Computed values

## TaWSi4 [C2/m], Sb substituting for Si (next to 5 Si, 4 Ta and 1 W), 1 in 24
r2SCAN meta-GGA results
substitution energy: 1.74 eV

## α-NbPd$_{3}$, Al$_\text{Nb}$, 1 in 9
DFT (PBEsol) results
substitution energy: -0.63 eV

## V3Mo3B4 [C2], Zr substituting for V (12-fold site), 1 in 9
DFT (PBEsol) results
density of states within about 0.4 eV of the Fermi level: 0.449 states/eV per atom

## Na$_{2}$O$_{2}$Sr [P$\bar{3}$m1, No. 164], (11$\bar{2}$0) surface, 5.6 Å film
r2SCAN+D3(BJ)-ATM results
electron affinity: 1.62 eV

## Mg$_{2}$NiRhSb$_{2}$ [Ibam, No. 72], (010) surface, 12.4 Å film
HSE06 hybrid DFT results
work function: 3.98 eV

## Ca$_{2}$H$_{4}$Pd [I4/mmm, No. 139]
HSEsol results
calculated band gap: 0.63 eV

## Ag$_{4}$BaZn [P$\bar{6}$m2, No. 187]
r2SCAN meta-GGA results
lattice constant a: 5.924 Å
lattice constant c: 4.381 Å
density: 7.909 g/cm³
mean distance to the nearest neighbour: 2.875 Å
mean distance from Ba to its 18 nearest neighbours: 3.596 Å

## Au$_{3}$Ba$_{4}$ [P$\bar{1}$, No. 2]
WC results
density of states within about 0.2 eV of the Fermi level: 0.616 states/eV per atom